First-principles data

Compound & Case & Functional & Remark & Clamped static relative permittivity perpendicular to the c axis & Static dielectric constant along c at fixed strain \\
\hline
wurtzite-type Al$_{0.75}$Sc$_{0.25}$N with yttrium substituted on 16.7% of the cation sites & (0001) film at +1% biaxial strain, one quasi-random Al28Sc12Y8N48 cell & DFT-r2SCAN & not checked against measurements & 10.52 & 15.14 \\
wurtzite AlN with 8.33% Mg and 8.33% Zr on the cation sublattice & (0001) film at -1% biaxial strain, one quasi-random Al40Mg4Zr4N48 cell & r2SCAN+rVV10 & not checked against measurements & 8.47 & 10.82 \\
silicon-doped wurtzite ZnO (2.08% of the cation sites) with 2.08% compensating cation vacancies & stress-free, one quasi-random Zn46SiO48 cell & DFT-HSE06 & not checked against measurements & 8.39 & 9.43 \\
wurtzite Al0.75Sc0.25N with B on 8.33% of the cation sites & (0001) film at -3% biaxial strain, one quasi-random Al32Sc12B4N48 cell & r2SCAN+rVV10 & not checked against measurements & 9.89 & 11.08 \\
wurtzite-type Ga$_{0.75}$Sc$_{0.25}$N with indium substituted on 4.17% of the cation sites & stress-free, one quasi-random Ga34Sc12In2N48 cell & DFT-r2SCAN & not checked against measurements & 10.56 & 12.66 \\
wurtzite-type AlN with indium substituted on 16.7% of the cation sites & (0001) film at +2% biaxial strain, one quasi-random Al40In8N48 cell & DFT-PBEsol & not checked against measurements & 9.38 & 10.93 \\
wurtzite AlN with 8.33% Mg and 8.33% Hf on the cation sublattice & stress-free, one quasi-random Al40Mg4Hf4N48 cell & DFT-r2SCAN & - & 8.34 & 10.79 \\
wurtzite AlN with 8.33% Zn and 8.33% Zr on the cation sublattice & (0001) film at -1% biaxial strain, one quasi-random Al40Zn4Zr4N48 cell & DFT-r2SCAN & not checked against measurements & 8.73 & 11.48 \\
wurtzite-type Al$_{0.67}$Sc$_{0.33}$N with yttrium substituted on 12.5% of the cation sites & stress-free, one quasi-random Al26Sc16Y6N48 cell & DFT-PBEsol & - & 10.98 & 16.39 \\
wurtzite GaN with 16.7% Zn and 16.7% Zr on the cation sublattice & (0001) film at 0% biaxial strain, one quasi-random Ga32Zn8Zr8N48 cell & DFT-PBEsol & not checked against measurements & 12.00 & 16.06 \\
wurtzite ZnO with 4.17% Na and 4.17% Y on the cation sublattice & stress-free, one quasi-random Zn44Na2Y2O48 cell & r2SCAN+rVV10 & not checked against measurements & 8.67 & 10.11 \\
wurtzite AlN with 16.7% Zn and 16.7% Zr on the cation sublattice & (0001) film at 0% biaxial strain, one quasi-random Al32Zn8Zr8N48 cell & DFT-PBEsol & not checked against measurements & 10.69 & 14.91 \\
wurtzite-type AlN with indium substituted on 50% of the cation sites & stress-free, one quasi-random Al24In24N48 cell & DFT (LDA) & - & 10.17 & 11.54 \\
wurtzite AlN with Er on 16.7% of the cation sites & stress-free, one quasi-random Al40Er8N48 cell & DFT-r2SCAN & - & 8.90 & 11.05 \\
wurtzite Al0.75Sc0.25N with Zn on 4.17% of the cation sites and Si on 4.17% of the cation sites & stress-free, one quasi-random Al32Sc12Si2Zn2N48 cell & r2SCAN+rVV10 & - & 9.25 & 12.22 \\
wurtzite GaN with 4.17% Ca and 2.08% Ta on the cation sublattice & stress-free, one quasi-random Ga45Ca2TaN48 cell & DFT-PBEsol & not checked against measurements & 10.54 & 11.79 \\